tetragonal Cu3In4Sn in P4mm was studied in PET-OMat-S (machine-learned potential), where its formation energy from the elements equals 0.09 eV/atom.